Simulation summary

Calculations on LaPtGe2 (Cmcm) with r²SCAN yield a La 5d orbital occupancy per atom of 2.1, an occupied La 5d band centre relative to E$_F$ of -2.65 eV, a La 4f orbital occupancy per atom of 0.2, an occupied La 4f band centre relative to E$_F$ of -1.86 eV, a Pt 5d orbital occupancy per atom of 8.9 and an occupied Pt 5d band centre relative to E$_F$ of -4.13 eV.